First-principles data

crystal; case; method; transition-state Bader charge of the reacting Sn atom [e]; transition-state Bader charge of the reacting C atom [e]; transition-state Bader charge of the reacting H atom [e]; transition-state Bader charge of the reacting N atom [e]
SiO₂(101) surface (α-cristobalite) bearing 4.9 OH/nm² as single silanols; "reaction O-Sn(NMe2)3* → O-Sn(NMe2)(NMeCH2)* + HNMe2 (hydrogen transfer between ligands; following O-H* + Sn(NMe2)4 → O-Sn(NMe2)3* + HNMe2; the grafted Sn is bonded to one O of the surface), in-plane supercell area 1.63 nm²"; r²SCAN+rVV10; 2.21; -0.11; 0.43; -1.19